Computed values

Task: estimate the r2SCAN result for ordered Cd0.5Zn0.5S (space group P-4m2).
Answer: linear pressure coefficient of E_g 44.0 meV/GPa, calculated dE_g/d ln V -3.02 eV, calculated volume deformation potential of the minimum direct band gap -3.02 eV and B 68.7 GPa
In the lab, Cd0.5Zn0.5S (alloy) shows a pressure slope of the gap of 53 meV/GPa.

Q: What does r2SCAN give for Sc5TiAl6 (space group Immm)?
A: The highest spin moment in any atom-centred sphere is 0.67 μB.

Q: What does r2SCAN give for Hf2MnRh (space group P4/mmm)?
A: The density of electronic states at ε_F is 0.31 per eV per atom.

Task: estimate the r2SCAN result for Cs2Mg(H2P2O7)2·2H2O (space group P-1).
Answer: bulk-to-shear modulus ratio 1.93, compressional wave velocity 3.79 km s⁻¹, transverse wave speed c_T 2.10 km s⁻¹, Debye sound velocity v_D 2.34 km s⁻¹, Debye characteristic temperature 300 K and amorphous limit of the lattice thermal conductivity 0.82 W m⁻¹ K⁻¹